PBE predicts that trigonal Cs1 I2 In1 (10-10) [#164] (film thickness 9.0 Å) has an average nearest-neighbour interatomic distance of 3.422 Å, a z_max − z_min of the slab's atomic positions of 6.697 Å and a smallest interatomic separation of 3.248 Å.
PBE+D3(BJ) predicts that tetragonal Cs5 H2 K1 Te2 [#139] has an incompressibility of 13 GPa.